DFT results

[DFT-r2SCAN] orthorhombic Zn3PtCa4 (Pmm2, orthorhombic), (100) face, terminated by Ca2Zn2 over Ca2PtZn: work function Φ = 3.0 eV
[r2SCAN with HSE06 band edges] stannite-type InZn2CuS4, In on the Zn site, in the growth that favours it most: formation energy with the Fermi level at midgap = 0.11 eV
[DFT-r2SCAN] Ru0.233Rh0.767Al (Pm-3m, cubic), statistically disordered mixed crystal: V/N = 13 A^3/atom
[r2SCAN with HSE06 band edges] orthorhombic BaSiO3, substitutional P on the Si site: (-1/+1) defect level above the top of the valence band = 4.94 eV, (-1/+1) defect level below the bottom of the conduction band = 1.43 eV
[r2SCAN with HSE06 band edges] La2(SeO3)3 (Pnma), interstitial H, in the growth that favours it most: formation energy with the Fermi level at midgap = 0.92 eV
[DFT-r2SCAN] orthorhombic Al3NiY (Pnma, orthorhombic), (001) face, terminated by Y over Al: direction-averaged surface stress (tensile positive) = 0.7 N/m
[DFT-r2SCAN] tetragonal Pd2LaSi2 (I4/mmm, tetragonal), (101) face, terminated by La over Pd: work function Φ = 2.0 eV
[DFT-HSE06] θ-Al2O3 (C2/m), Ga on Al's site next to Si on Al's site: (-1/+1) defect level above the top of the valence band = 5.79 eV, (-1/+1) defect level below the bottom of the conduction band = 0.78 eV
[DFT-r2SCAN] orthorhombic Cu2Sr3O5 (Immm, orthorhombic), (112) face, terminated by SrO over Cu, from the bulk band edges: valence band maximum below the vacuum level = 3.5 eV
[DFT-HSE06] Ba3Sc4O9 (R-3m), O vacancy, site 18h at 0.16 0.84 0.78 (remark: further charges may be stable): (+1/+2) defect level above the top of the valence band = 3.34 eV, (+1/+2) defect level below the bottom of the conduction band = 1.61 eV, (0/+1) defect level above the top of the valence band = 3.90 eV, (0/+1) defect level below the bottom of the conduction band = 1.06 eV
[DFT-r2SCAN] orthorhombic NiMo2B2 (Immm, orthorhombic), (011) face, terminated by a half layer of Ni over MoB: specific surface energy = 3.5 J m-2
[r2SCAN+rVV10 with HSE06 band edges] tetragonal ordered Mg0.25Cd0.75Te (I-42m, tetragonal), Cd on the Mg site, in the growth that favours it most: formation energy in the +2 charge state with the Fermi level at the valence band maximum = 0.80 eV, formation energy in the 0 charge state with the Fermi level at the valence band maximum = 0.00 eV
[DFT-r2SCAN] Mn0.5Sc0.5Pd (P4/mmm), random alloy: mixing enthalpy = 40.8 meV atom⁻¹, regular solution parameter Ω = 0.326 eV per shared site, density = 7.92 g/cc, (V − V_Vegard)/V_Vegard = 0.6 %
[r2SCAN+rVV10] monoclinic SnBa2Te2S2 (P21/m, monoclinic), (10-1) face, terminated by Ba over Te: direction-averaged surface stress (tensile positive) = 0.1 N/m
[r2SCAN+rVV10] orthorhombic In4Se3 (Pnnm, orthorhombic), (010) face, terminated by InSe over In and Se: direction-averaged surface stress (tensile positive) = 0.3 N/m
[DFT-r2SCAN] WC-type NbN (P-6m2, hexagonal), (10-10) face, terminated by Nb over N and, on the other side, terminated by N over Nb: averaged surface energy E_surf = 2.88 J m-2, mean direction-averaged surface stress (tensile positive) = 5.8 N/m